tetragonal barium titanium oxide (space group P4mm, No. 99), Cd on the Ba site by DFT-HSE06 (remark: the perfect host is probably unstable at 0 K) -> nearest-neighbour distance d$_{NN}$ of Cd (neighbour: O), charge +2 2.32 Å, Cd dopant offset from the lattice site at q = +2 0.54 Å, nearest-neighbour distance d$_{NN}$ of Cd (neighbour: O), charge 0 2.29 Å, Cd dopant offset from the lattice site at q = 0 0.65 Å